DFT results

Within HSE06, substrate-free 1L h-BN with one adsorbed C atom (remark: such values missed their lab check) is found to have a charge-state transition level (+/0) referenced to the VBM of 0.80 eV, a charge-state transition energy E(+1/0) on the absolute vacuum scale of -5.77 eV, a charge-state transition level (0/−) referenced to the VBM of 3.38 eV and a charge-state transition energy E(0/-1) on the absolute vacuum scale of -3.19 eV.
The reaction HfCp(NMe2)3 → C11H22HfN3* + H* (by C-H scission; HfCp(NMe2)3 = (cyclopentadienyl)tris(dimethylamido)hafnium) at a full inhibitor layer of butanoic acid (bound by nPrCOOH → C4H7O* + O* + ½ H2; 4.0 per nm²) on bare W(110) surface (1.48 nm² cell) was studied in rev-vdW-DF2//r2SCAN+rVV10 (remark: not checked against measurements; a product has no bond to the surface, and might desorb), where its adsorbed-product state energy with respect to the isolated reactants equals -0.24 eV.
A surface Al atom (bonded to 6 Ni and 4 Al, and to Br of the adsorbate; level with the adsorbate-free surface's top heavy atom) beside reacted HBr (split into Br (on Al and Ni) and H (on Ni)) on bare, unpassivated (110) NiAl (coverage 1.08 per nm²) was studied in PBEsol ΔSCF on r2SCAN+rVV10 geometries (remark: its lab check passed, but had no case like this; other products may be lower), where its XPS chemical shift of Al 2p3/2 from the substrate component equals 0.40 eV.
Within r2SCAN-D4//ωB97X-D3(BJ), the electron-attachment-induced fragmentation of vapor-phase SiFClBr2 into SiFClBr⁻ and neutral Br (remark: not checked against measurements) is found to have a thermochemical threshold at 0 K of 1.22 eV.